Simulation summary

Formula, Space group, System, Functional, Ru–O separation in the most stable configuration found [Å]
iridium, #225, "defect pair of ruthenium and off-center oxygen, each replacing one iridium atom,, supercell size: 108 sites", r2SCAN, 1.97